Computed values

formula	space group	case	expt.	method	result
K2CuBiBr6	Fm-3m	at 4 GPa	-	DFT (PBE)	unit-cell edge length a 10.63 angstrom; mass density 4.591 g/cm³; mean distance to the closest neighbouring atom 2.799 angstrom; minimum first-shell coordination distance d_min of Cu 2.525 angstrom; longest center-to-vertex distance in the Cu coordination polyhedron 2.525 angstrom; dilatation ΔV/V -11.12 %
ScIn2GaO6	R3, rhombohedral	+1.2% (0001) biaxial strain	-	DFT (PBE)	unit-cell edge length a 5.446 angstrom; cell parameter along the c axis 14.25 angstrom; mass density 5.993 g/cm³; mean distance to the closest neighbouring atom 2.063 angstrom; minimum first-shell coordination distance d_min of Ga 1.999 angstrom; longest center-to-vertex distance in the Ga coordination polyhedron 2.133 angstrom
beta-silicon nitride	P6_3/m, hexagonal	20 GPa	Si3N4 (β, P63/m) at ambient pressure: a = 7.606 Å, density = 3200 kg/m³	DFT (PBEsol)	unit-cell edge length a 7.438 angstrom; cell parameter along the c axis 2.848 angstrom; mass density 3.414 g/cm³; mean distance to the closest neighbouring atom 1.697 angstrom; minimum first-shell coordination distance d_min of N 1.694 angstrom; longest center-to-vertex distance in the N coordination polyhedron 1.704 angstrom
GdFe2	F-43m, cubic	-	-	DFT (PBEsol)	unit-cell edge length a 7.126 angstrom; mass density 9.872 g/cm³; mean distance to the closest neighbouring atom 2.662 angstrom
Sr3VSnO7	I4mm	-	-	PBE+U	unit-cell edge length a 4.054 angstrom; cell parameter along the c axis 20.39 angstrom
SnW2MoS8	P3m1, trigonal	-	-	r2SCAN+D3(BJ)	unit-cell edge length a 3.270 angstrom; cell parameter along the c axis 24.58 angstrom; mass density 6.120 g/cm³; mean distance to the closest neighbouring atom 2.447 angstrom; minimum first-shell coordination distance d_min of W 2.429 angstrom; longest center-to-vertex distance in the W coordination polyhedron 2.429 angstrom
GeSSe	Cc, monoclinic	-2% uniaxial strain parallel to [001]	unstrained GeSSe (β): density = 3.6 g/cm³ (phase obtained by shock compression)	DFT (PBE)	unit-cell edge length a 8.318 angstrom; unit-cell edge length b 8.528 angstrom; cell parameter along the c axis 6.045 angstrom; mass density 3.732 g/cm³; mean distance to the closest neighbouring atom 2.302 angstrom; minimum first-shell coordination distance d_min of Se 2.393 angstrom
VTiCN	P4/mmm, tetragonal	-2% uniaxial strain parallel to [001]	-	DFT (PBEsol)	unit-cell edge length a 2.977 angstrom; cell parameter along the c axis 4.059 angstrom; mass density 5.763 g/cm³; mean distance to the closest neighbouring atom 2.030 angstrom; minimum first-shell coordination distance d_min of C 2.030 angstrom; longest center-to-vertex distance in the C coordination polyhedron 2.105 angstrom
Ga6NP5	C222, orthorhombic	-1.2% (001) biaxial strain	-	DFT (PBE)	unit-cell edge length a 5.292 angstrom; unit-cell edge length b 15.77 angstrom; cell parameter along the c axis 5.406 angstrom; mass density 4.322 g/cm³; mean distance to the closest neighbouring atom 2.225 angstrom; minimum first-shell coordination distance d_min of P 2.328 angstrom
MgZn2O3	Cm, monoclinic	+1.6% uniaxial strain parallel to [100]	-	DFT (PBE)	unit-cell edge length a 12.13 angstrom; unit-cell edge length b 3.284 angstrom; cell parameter along the c axis 7.712 angstrom; mass density 4.538 g/cm³; mean distance to the closest neighbouring atom 1.995 angstrom; minimum first-shell coordination distance d_min of Mg 1.979 angstrom
LiPd2FeO4	C2/m, monoclinic	+1% (010) biaxial strain	-	DFT (PBE)	unit-cell edge length a 12.16 angstrom; unit-cell edge length b 2.799 angstrom; cell parameter along the c axis 5.106 angstrom; mass density 6.532 g/cm³; mean distance to the closest neighbouring atom 1.915 angstrom; minimum first-shell coordination distance d_min of O 1.858 angstrom
Mn2AlAs3	P-6m2, hexagonal	9 GPa	-	DFT (PBEsol)	unit-cell edge length a 3.755 angstrom; cell parameter along the c axis 7.060 angstrom; mass density 6.967 g/cm³; mean distance to the closest neighbouring atom 2.350 angstrom; minimum first-shell coordination distance d_min of Mn 2.271 angstrom; longest center-to-vertex distance in the Mn coordination polyhedron 2.447 angstrom
InGa3Se3S	P3m1	-	-	PBE+D3(BJ)	unit-cell edge length a 3.792 angstrom; cell parameter along the c axis 15.97 angstrom; mass density 4.950 g/cm³; mean distance to the closest neighbouring atom 2.489 angstrom; minimum first-shell coordination distance d_min of Se 2.486 angstrom; longest center-to-vertex distance in the Se coordination polyhedron 2.606 angstrom
HgVF6	P4_2/mcm, tetragonal	-	-	PBE+U	unit-cell edge length a 4.921 angstrom; cell parameter along the c axis 8.809 angstrom
Pb4HfZrSn2O12	Amm2, orthorhombic	-	-	DFT (PBEsol)	unit-cell edge length a 8.163 angstrom; unit-cell edge length b 8.204 angstrom; cell parameter along the c axis 8.356 angstrom; mass density 9.068 g/cm³; mean distance to the closest neighbouring atom 2.127 angstrom; minimum first-shell coordination distance d_min of O 1.978 angstrom
L12 TaCo3	Pm-3m, cubic	+1.5% (111) biaxial strain	unstrained TaCo3 (α, Cu3Au type, Pm-3m): a = 3.647 Å (metastable phase, X-ray diffraction), density = 12.25 g/cm³ (X-ray density, metastable phase, X-ray diffraction)	DFT (PBEsol)	unit-cell edge length a 3.614 angstrom; mass density 12.59 g/cm³; mean distance to the closest neighbouring atom 2.536 angstrom; minimum first-shell coordination distance d_min of Co 2.536 angstrom; longest center-to-vertex distance in the Co coordination polyhedron 2.575 angstrom; strain component in the direction normal to (111) -0.837 %